Computed values

We ran r2SCAN on the Y-Zr-In compound YZrIn4 in No. 216 and found that its density is 7.512 g/cc, its average nearest-neighbor distance is 3.088 Å, its lattice parameter along the a axis is 8.269 Å and its average distance from the In site to its 6 nearest neighbors is 2.923 Å.

When the titanium niobium tantalum carbide TiNbTa4C6 in No. 12 is calculated with PET-OMAD-S (machine-learned potential), the volume per atom is 11 Å³/atom.

We ran PBEsol on the rubidium mercury indium bromide RbHgInBr6 in No. 149 and found that its single-crystal elastic constant C33 is 11.25 GPa, its single-crystal elastic constant C44 is 5.04 GPa, its isotropic Poisson ratio (VRH) is 0.357, its polycrystalline longitudinal elastic wave velocity vl is 2.037 km s⁻¹, its vt (polycrystal) is 0.961 km s⁻¹ and its Debye temperature derived from elastic moduli is 96.99 K.

When the barium calcium telluride BaCa3Te4 in No. 123 is calculated with PBEsol, the computed direct band gap is 1.297 eV.

When tungsten dioxide in No. 225 (+1% biaxial strain in (001), no Poisson relaxation) is calculated with HSE06 (remark: without LO-TO splitting), the highest-frequency Γ mode without LO–TO splitting is 537 cm⁻¹.

When MgZnZrTiN4 in No. 10 is calculated with r2SCAN, the volume per atom is 11 Å³/atom.

We ran r2SCAN+D3(BJ) on NaHClBr in Cm and found that its reciprocal of the direction-averaged inverse hole effective mass is 1.763 m₀.

We ran vdW-DF3-opt2 on the Ti-Nb-Ga-Al compound TiNbGaAl in No. 47 ((100)-plane biaxial strain: -1%) and found that its volume per atom is 16 Å³/atom.

We ran r2SCAN on Li6Br2I3Cl in P1 and found that its volume per atom is 28 Å³/atom.

We ran HSE06 on the Zr-Ti-Cu compound ZrTiCu in No. 129 and found that its computed band gap Eg is 0.0 eV.

When BaMgPF in P4/nmm is calculated with r2SCAN, the formation enthalpy is -2.3 eV atom⁻¹.

When the Sc-Pd-Cu compound ScPd2Cu in No. 139 is calculated with HSE06, the computed band gap Eg is 0.0 eV.

We ran HISS on the Au-Sn compound Au5Sn in No. 155 and found that its near-Fermi-level density of states (DOS, window half-width ≈ 0.2 eV) is 0.201 states/eV per atom.

When the barium ruthenium fluoride BaRuF6 in No. 166 is calculated with r2SCAN (remark: doubtful), the reciprocal of the direction-averaged inverse hole effective mass is 7.525 m₀.

When Sc2O2Se in No. 164 (-3% strain along [0001], no Poisson relaxation) is calculated with rVV10, the lowest zone-center optical phonon frequency (negative if imaginary) is 158.1 cm⁻¹.

When the Sc-Au-In compound Sc4Au3In in No. 166 is calculated with PBEsol, the near-Fermi-level density of states (DOS, window half-width ≈ 0.2 eV) is 0.814 states/eV per atom, the polycrystalline shear modulus in the Voigt-Reuss-Hill approximation is 34.40 GPa, the Hill Young's modulus EH is 93.00 GPa, the single-crystal elastic constant C11 is 161.4 GPa, the single-crystal elastic constant C12 is 87.74 GPa and the single-crystal elastic constant C13 is 66.98 GPa.

We ran r2SCAN on the rubidium gold chloride Rb3AuCl2 in No. 71 (remark: without LO-TO splitting) and found that its highest-frequency Γ mode without LO–TO splitting is 125 cm⁻¹.

We ran PBEsol on the calcium indium aluminum chloride CaInAlCl6 in No. 149 and found that its volume per atom is 28 Å³/atom.

We ran r2SCAN on ScInWO6 in P-31c and found that its volume per atom is 12 Å³/atom.

When Ba3MoO6 in C2/m (-1% biaxial strain in the (010) plane) is calculated with PBE0+SOC, the computed direct band gap is 4.498 eV.

When BeZn3S2Se2 in No. 35 is calculated with r2SCAN (remark: without LO-TO splitting), the highest-frequency Γ mode without LO–TO splitting is 468 cm⁻¹.

When wolframite-type scandium tantalate is calculated with HSE12s+SOC, the volume per atom is 11 Å³/atom.

When Ge3Si11 in No. 160 (ε_[1-100] = +0.8%, uniaxial) is calculated with r2SCAN+SOC, the computed band gap Eg is 0.6 eV.

We ran SCAN on the titanium copper gallium carbide Ti4CuGaC2 in No. 187 and found that its near-Fermi-level density of states (DOS, window half-width ≈ 0.2 eV) is 0.661 states/eV per atom.

When the potassium beryllium oxide K2BeO2 in No. 139 is calculated with GW (G₀W₀@HSE06), the computed band gap Eg is 5.6 eV.

When ScTi in P-3m1 (4 + 4 superlattice) is calculated with PBEsol, the density is 3.880 g/cc, the average nearest-neighbor distance is 2.918 Å, the lattice parameter along the a axis is 3.075 Å, the unit cell dimension c is 19.40 Å, the average distance between Ti and its 12 nearest neighbours is 2.966 Å and the average distance between Sc and its 12 nearest neighbours is 3.118 Å.

When dimanganese nitride in No. 194 ((0001)-plane biaxial strain: +1.2%) is calculated with HSE12s, the near-Fermi-level density of states (DOS, window half-width ≈ 0.2 eV) is 0.312 states/eV per atom, the E(ε) − E(0) is 3.824 meV per atom and the mean in-plane normal stress in the tension-positive convention is 6.102 GPa.

When the V-Fe-W compound V4Fe3W in No. 229 is calculated with PET-OMat-S (machine-learned potential), the volume per atom is 13 Å³/atom.

When CaGaAlSe2S2 in P21 (+1.6% biaxial strain in the (010) plane) is calculated with r2SCAN+D3(BJ)-ATM, the computed band gap Eg is 1.7 eV.

We ran PET-MAD-S 1.6+D3(BJ) (machine-learned potential) on GaBr2I in No. 2 (remark: without LO-TO splitting) and found that its highest-frequency Γ mode without LO–TO splitting is 313 cm⁻¹.

We ran r2SCAN+D4 on Bi2TeO6 in Ccce and found that its lowest zone-center optical phonon frequency (negative if imaginary) is -62.99 cm⁻¹, its mean high-frequency relative permittivity is 5.463 and its orientationally averaged refractive index in the long-wavelength limit is 2.337.

When the palladium germanide PdGe2 in No. 58 is calculated with HSE06, the volume per atom is 17 Å³/atom.